Simulation summary

## BaTi2PdAs4 [Pbcm]
r²SCAN results
volume: 22 Å³/atom

## o-triiron boride
r²SCAN results
volume: 10 Å³/atom

## monoclinic AgC2Sb [P2_1/m]
r2SCAN+rVV10 results
volume: 23 Å³/atom

## rhombohedral Zr3Ti2Mn3 [R3m]
r²SCAN results
volume: 18 Å³/atom

## trigonal Mg2Sc2Se5 [P-3m1]
r2SCAN+rVV10 results
volume: 23 Å³/atom

## Rb6As2TeSe3S4 [P-1]
HSE results
volume: 35 Å³/atom

## Ba2Ca2Sb2O [I4/mmm]
SCAN results
volume: 30 Å³/atom

## triclinic YCoSbO6 [P-1]
r2SCAN+U+rVV10 results
volume: 11 Å³/atom

## monoclinic Ti3WN6 [P2/m]
r²SCAN results
volume: 12 Å³/atom

## hexagonal Sr3MoTe5 [P-62m]
r²SCAN results
volume: 31 Å³/atom

## trigonal AuMoN [P-3]
r²SCAN results
volume: 13 Å³/atom

## orthorhombic Y6B [Pmma]
r²SCAN results
volume: 29 Å³/atom

## monoclinic SrAgNbO4 [C2/c]
r²SCAN results
volume: 16 Å³/atom

## InRuO4 [R-3m]
r²SCAN results
volume: 10 Å³/atom

## ZrV2O6 [C2/m]
r2SCAN+U results
volume: 11 Å³/atom

## monoclinic BaCuFeF6 [P2_1/c]
r2SCAN+U results
volume: 14 Å³/atom

## hexagonal LiCr3N4 [P6_3/mmc]
r²SCAN results
volume: 8 Å³/atom

## trigonal BeGa2Te2 [P-3m1]
r2SCAN+rVV10 results
volume: 25 Å³/atom

## hexagonal CuAl3O5 [P6_3/mmc]
r²SCAN results
volume: 10 Å³/atom

## Zr2TaN3 [P63/mmc]
r²SCAN results
volume: 12 Å³/atom

## tetragonal NiPdCu [I4mm]
r²SCAN results
volume: 12 Å³/atom

## trigonal Rh2Sn6Ge [P-3m1], without spin polarization
r²SCAN results
volume: 24 Å³/atom

## orthorhombic RbZnAlF6 [Imma]
r²SCAN results
volume: 14 Å³/atom

## MoMn3AlAs4 [Pm]
r2SCAN+rVV10 results
volume: 18 Å³/atom

## Cr6B [Pmmm]
r²SCAN results
volume: 12 Å³/atom

## rhombohedral Ir2OS3 [R3m]
r2SCAN+rVV10 results
volume: 16 Å³/atom

## monoclinic TaMoO5 [C2/c]
r2SCAN+U results
volume: 12 Å³/atom

## monoclinic Th5Co2Pd13 [C2/m]
r²SCAN results
volume: 18 Å³/atom

## tetragonal La6Cu5GaAl18 [P4mm]
r²SCAN results
volume: 20 Å³/atom

## rhombohedral LiBiPo2 [R-3m]
r2SCAN+rVV10 results
volume: 31 Å³/atom

## monoclinic LiAgGeO2 [Cm], without spin polarization
r²SCAN results
volume: 11 Å³/atom

## orthorhombic InTa3N6 [Amm2], without spin polarization
r²SCAN results
volume: 14 Å³/atom